1. calcium magnesium antimonide (CaMgSb2), (100) film, ~9 Å thick ({100} of the parent tetragonal lattice), outermost Mg replaced by Cd: LDA conduction band minimum below the vacuum level 4.10 eV
2. Po3Bi2 (space group R-3m), sheet, 3 layers thick: rev-vdW-DF2 conduction band minimum below the vacuum level 4.86 eV
3. potassium sodium phosphide (KNa2P) (space group Pmmn), (100) slab, 14.7 Å thick: TASK conduction band minimum below the vacuum level 1.09 eV
4. Th2Al2C3 (space group Pnnm), (010) surface, 5.8 Å film: HSE06 conduction band minimum below the vacuum level 2.94 eV
5. CaTlBr3 (space group P21/m), sheet, 1 layer: rVV10 conduction band minimum below the vacuum level 2.86 eV
6. MoSSe (space group Pnnm), sheet, 3 layers thick: HISS+SOC conduction band minimum below the vacuum level 4.02 eV
7. CsLaSTe(11-20) (space group R3m), 4.5 Å thick: HISS conduction band minimum below the vacuum level 1.90 eV
8. cesium potassium sodium phosphide (CsKNaP) (space group P-3m1), (10-10) slab, 4.5 Å thick: r2SCAN+D3(BJ) conduction band minimum below the vacuum level 1.38 eV